When the point defect F_{i} in c-BAs (BTE-RTA, T = 300 K, q = -1, n_def = 1e20 cm⁻³, carrier-phonon scattering not included) is calculated with r²SCAN + T-matrix and Boltzmann transport (remark: this method missed its lab check on dopants that give free carriers), the phonon frequency (below which 50% of the heat is carried) is 4.7 THz and the phonon mean free path (below which 50% of the heat is carried) is 260 nm. We ran HSE06 on H interstitial in amorphous Ga-Zn-O (Ga:Zn = 1:1) (averaged across sites) (remark: a learned potential made the glass; not checked against measurements; leaves out levels buried in the valence band, so may be too shallow; some of its traps are shallow in r2SCAN, and may ionise in a larger cell) and found that its filled Kohn-Sham defect level relative to the conduction band minimum (charge -1, as a hydroxyl beside two trapped electrons) is -1.65 eV. We ran r2SCAN on antipolar orthorhombic Pbca Hf0.5Zr0.5O2 with an erbium cation fraction of 18.8% and a compensating oxygen-vacancy concentration of 4.69% of O sites (cell and ions relaxed to zero stress, single Hf13Zr13Er6O61 SQS cell) (remark: not checked against measurements; the polar phase is strongly distorted; a more distorted form of the stress-free polar phase is lower; the antipolar phase is strongly distorted; a more distorted form of the stress-free antipolar phase is lower) and found that its energy relative to the polar Pca21 phase is -18.2 meV per formula unit. When Ga–As bond cleavage in Ga(OH)2(H2O)-AsH2 (a cluster model of GaAs) by OH⁻ in aqueous solution (no further explicit waters, etchant at 1 mol/L, hydrolysis) is calculated with ωB97M-V/C-PCM//B3LYP-D4 (remark: this method missed its lab check; in ωB97M-V/SMD it lies below a neighboring minimum, so is no barrier from that side; includes the metal's uptake of water; the metal may hold too few waters; with so few waters the separated reactants lie too high, so the etchant seems too reactive), the Gibbs energy of the second transition state relative to the separated reactants (H transfer, 25 °C) is -61.3 kJ/mol. When Sb on Si's site next to a vacancy of Si in diamond cubic Si in Fd-3m (charge -2, spin 1/2, about D3d symmetry, nucleus: Si with 4 Si at 2.36 Å, 3.84 Å from the atom with the most spin, mean of 6 alike) is calculated with r²SCAN on HSE06 geometries (remark: probably depends on the cell's size; sensitive to the k-mesh), the net spin on the atom (in its Voronoi cell) is 0.003 electrons. When an O atom (bonded to 4 Zn at 2.01 to 2.10 Å) in amorphous In-Zn oxide (In:Zn = 1:3) (defect-free, quenched sample 4) is calculated with r²SCAN with semicore states (remark: such values missed their lab check; a learned potential made the glass; the sign means little, as η is near 1), the quadrupole coupling C_Q of ¹⁷O is 2.26 MHz. When P on Ga's site in beta-Ga2O3 in C2/m (on the 4i site with 4 O neighbours at a mean 1.85 Å) is calculated with r²SCAN with HSE06 band edges (remark: a further charge may be stable), the highest stable charge is 2 e and the lowest stable charge is 0.00 e. When an isolated neutral Te–Xe atom pair (lowest-lying state found, rV(r)/(Z_1Z_2) in atomic units) is calculated with scalar-relativistic r²SCAN (remark: not checked against measurements), the screening function (1.4 Å apart) is 0.00262, the screening function (1.5 Å apart) is 0.00198, the screening function (1.6 Å apart) is 0.00148, the screening function (1.8 Å apart) is 0.000804, the screening function (2 Å apart) is 0.000419 and the screening function (2.2 Å apart) is 0.000212. We ran LDA on polar orthorhombic (Pca21) ZrO2 with Nb on 12.5% of the cation sites and N on 6.25% of the anion sites (zero stress, one Zr28Nb4O60N4 SQS supercell, coherent switching path through the t-phase) (remark: not checked against measurements; the tetragonal structure is distorted) and found that its switching barrier is 41.8 meV per formula unit, its energy of the reversed state relative to the start, with the dopants left in place is -0.7 meV per formula unit and its spontaneous polarization (half the charge switched along c) is 57.4 μC/cm². We ran r²SCAN+rVV10 on polar orthorhombic (Pca21) ZrO2 with Ca on 3.12% of the cation sites and compensating vacancies on 1.56% of the O sites ((001) film at 0% biaxial strain, one quasi-random Zr31CaO63 cell, lowest unconstrained path found for polarization reversal in 32 formula units) and found that its volume per cation site (at the transition state) is 34.07 Å³ and its theoretical band gap (at the transition state) is 4.36 eV. We ran HSE06 on Si on Hf's site next to interstitial O in HfZrO4 in Pc (an ordered alloy, in its lowest form at each charge) (remark: not checked against measurements) and found that its lowest principal value of the elastic dipole (positive if it expands the crystal) (charge +2, Fermi level at the valence band top) is 3.5 eV, its middle principal value of the elastic dipole (positive if it expands the crystal) (charge +2, Fermi level at the valence band top) is 12.9 eV and its highest principal value of the elastic dipole (positive if it expands the crystal) (charge +2, Fermi level at the valence band top) is 19.0 eV. When the reaction O-H* + Hf(MeCp)2Me(OMe) → O-Hf(MeCp)2(OMe)* + CH4 (Hf(MeCp)2Me(OMe) = methoxo(methyl)bis(methylcyclopentadienyl)hafnium) at a full inhibitor layer of (dimethylamino)trimethylsilane (bound by SiMe3(NMe2) + H* → SiC3H9* + C2H7N; 2.8 per nm²) on a-SiO2 with a surface OH coverage of 4.1 per nm² (slab cell with a surface area of 1.45 nm²) is calculated with HSE06-D3(BJ)//r²SCAN+rVV10 (remark: not checked against measurements; a structure isn't fully relaxed; from a constrained structure, not a true saddle; one patch of a glass that a learned potential made; the slab has a lower form), the transition-state energy (relative to the separated reactants) is 2.96 eV, the activation barrier (from the adsorbed state) is 3.74 eV and the shift of the transition-state energy by the inhibitor (inhibited less uninhibited surface, each at its best site) is 3.76 eV. We ran RPBE//rev-vdW-DF2 on the reaction CI* → C* + I* on Ru(0001) (remark: no saddle was found on the path) and found that its energy of the proposed path's top above the adsorbed reactant is 0.00 eV. We ran r2SCAN on an In atom (neighbours O at 2.06, 2.09, 2.12, 2.17 and 2.37 Å; nearest metal Zn at 2.86 Å; 3.92 Å from the defect) at an O vacancy (charge +2; the missing O was bonded to 1 In and 2 Ga; nearest metals In at 1.8 Å, Ga at 1.9 Å, Ga at 2.2 Å, Ga at 3.5 Å and Zn at 3.7 Å) in amorphous indium gallium zinc oxide with an atomic ratio of In:Ga:Zn = 1:2:1 (remark: not checked against measurements; a learned potential made the glass; includes a lasting rearrangement of the glass; without the cell's charged background, about 0.2 eV higher per unit of positive charge; with the core hole its sign may differ) and found that its initial-state In 1s binding-energy shift (relative to its element's mean in the defect-free film) is -0.10 eV and its initial-state In 1s binding-energy shift (relative to the same atom without the defect) is -0.21 eV. When an adlayer of CH3C on Al-terminated RuAl(100) (1.07 nm² cell) is calculated with RPBE//rev-vdW-DF2 (remark: not checked against measurements), the mean formation energy per adsorbate (0.9 per nm², against CH4(g) and H2(g)) is 3.32 eV, the mean formation energy per adsorbate (2.8 per nm², against CH4(g) and H2(g)) is 3.38 eV, the mean formation energy per adsorbate (3.7 per nm², against CH4(g) and H2(g)) is 3.41 eV, the mean formation energy per adsorbate (4.7 per nm², against CH4(g) and H2(g)) is 3.41 eV, the mean formation energy per adsorbate (5.6 per nm², against CH4(g) and H2(g)) is 3.40 eV and the mean formation energy per adsorbate (6.5 per nm², against CH4(g) and H2(g)) is 3.45 eV. We ran r²SCAN with semicore states on an O atom (bonded to 2 In, 1 Ga and 1 Zn at 1.88 to 2.32 Å) in amorphous In-Ga-Zn oxide (In:Ga:Zn = 2:1:2) (defect-free, quenched sample 3) (remark: such values missed their lab check; a learned potential made the glass) and found that its quadrupole coupling C_Q of ¹⁷O is 3.11 MHz. When an F atom (bonded to Si, and to Al of the surface) of intact adsorbed SiMe3F on amorphous Al2O3 surface at a coverage of 7.2 OH per nm² (surface concentration Γ = 0.90 nm⁻²) is calculated with r²SCAN on r²SCAN+rVV10 geometries (remark: one small patch, and a learned potential made the glass; the surface is metastable, as it has a lower form), the Bader charge of F (ground state) is -0.89 e, the Bader charge of F (with the core hole, counting its charge) is -0.08 e and the adsorbate's gain of Bader electrons with the core hole (which overstates the charge transfer) is 0.08. When the splitting of surface-bound Ti(CH3CH(CH3)O)(NH) into Ti(NH) and CH3CH(CH3)O adsorbates on the nitrogen/titanium-terminated (100) face of TiN is calculated with RPBE//rev-vdW-DF2, the activation barrier from the adsorbed reactant is 2.26 eV. We ran LAK on r²SCAN geometries on an In atom (bonded to 5 O; 3.07 Å from the defect) at interstitial H (charge -1; as a hydroxyl; nearest metals Ga at 2.3 Å, In at 2.5 Å, In at 2.8 Å, In at 3.1 Å and In at 3.4 Å) in amorphous InGaO_x (In/Ga = 1/1) (remark: such values missed their lab check, which had only other elements; a learned potential made the glass; metals trap two of the electrons, and in HSE06 such forms are almost never as stable as charge +1; includes a lasting rearrangement of the glass) and found that its quadrupole coupling C_Q of ¹¹⁵In is -323 MHz. When the Na_{Mg}–Va_{O} pair in MgO (charge-state-specific ground-state geometry) is calculated with HSE06 (remark: not checked against measurements), the lowest principal value of the elastic dipole (positive if it expands the crystal) (charge -1, Fermi level at the valence band top) is 6.4 eV, the middle principal value of the elastic dipole (positive if it expands the crystal) (charge -1, Fermi level at the valence band top) is 8.8 eV and the highest principal value of the elastic dipole (positive if it expands the crystal) (charge -1, Fermi level at the valence band top) is 8.8 eV. We ran ωB97X-D3(BJ) on the reactant complex for the gas-phase reaction of SiCl3(CH2CH2CH3) with Si(OH)2(OSiH3)2 to give Si(OH)(OSiH3)2(OSiCl2(CH2CH2CH3)) and HCl (singlet; second reactant: a molecular model of a geminal silanol; surface modeled: silica) and found that its entropy at 298 K and 1 bar relative to the separated reactants is -183.3 J/(mol K) and its total Hirshfeld charge on the first reactant's atoms is 0.10 e. We ran detailed balance with unit sticking on r²SCAN+rVV10//rev-vdW-DF2 on Al(N(CH3)2)Br2(ads) on Al3Ti(110) with outermost Al layer (remark: the same calculation in rev-vdW-DF2 missed its lab check on binding energies) and found that its log10 of the desorption rate constant in s⁻¹ (200 °C) is -9.5, its log10 of the desorption rate constant in s⁻¹ (300 °C) is -4.7 and its log10 of the desorption rate constant in s⁻¹ (400 °C) is -1.3. We ran rev-vdW-DF2//r²SCAN+rVV10 on the etch step (*Ge)2GeCl2 + Cl(g) → (*Ge)GeCl3 + *Ge• (Cl• breaking the Ge-Ge back bond; once the site has reacted with 1 Cl2) on Ge(100) 2×1 with both atoms of every dimer bearing one Cl (A = 1.28 nm² per surface cell) (remark: r2SCAN+rVV10 missed its lab check on barriers; includes the strain of a crowded layer; semilocal DFT tends to lower or remove radicals' barriers; the path was followed in a higher electronic state) and found that its activation barrier (from the adsorbed state) is 0.09 eV. When an O atom (bonded to 2 In and 1 Ga at 1.82 to 2.13 Å) in amorphous In-Ga oxide (In:Ga = 3:1) (defect-free, quenched sample 3) is calculated with r2SCAN (remark: such values missed their lab check; a learned potential made the glass), the quadrupole coupling C_Q of ¹⁷O is -3.21 MHz and the field-gradient asymmetry η is 0.88.